Simulation summary

1. HfZrPtCu (Amm2): DFT-r2SCAN (ρλ)_max (worst transport axis) 21.8 ×10⁻¹⁶ Ω m², transport spin polarisation 1 %
2. LaCoC₂ (Cc): DFT-r2SCAN (ρλ)_max (worst transport axis) 728 ×10⁻¹⁶ Ω m²